{"formula": "orthorhombic Hg2AgTe2I", "sg": "No. 36", "xc": "HSE06 with spin-orbit coupling", "Rashba spin-orbit coupling parameter at the bottom of the conduction band in HSE06 [eV Å]": 0.22, "HSE06 single-axis weight of the spin polarisation at the bottom of the conduction band [%]": 62, "HSE06 overall share of conduction-band-edge spins along a single axis [%]": 61, "valley splitting Δv of the valence band edge at the HSE06 level [meV]": 0.000, "direct–fundamental bandgap difference ΔEg in HSE06 with SOC [eV]": 0.00}
{"formula": "tetragonal GaAgTe2", "sg": "No. 122", "xc": "HSE06 with spin-orbit coupling", "Rashba spin-orbit coupling parameter at the bottom of the conduction band in HSE06 [eV Å]": 0.09, "αR (VBM, HSE06) [eV Å]": 0.47, "HSE06 overall share of conduction-band-edge spins along a single axis [%]": 50, "direct–fundamental bandgap difference ΔEg in HSE06 with SOC [eV]": 0.00, "overall single-axis fraction of the VBM spin texture (HSE06) [%]": 50, "valley splitting Δv of the valence band edge at the HSE06 level [meV]": 0.000}